Within PBEsol, a (110) film of InN (about 8 Å thick, with Ti for the outermost In) is found to have a total magnetic moment per atom of 0.09 μB per atom.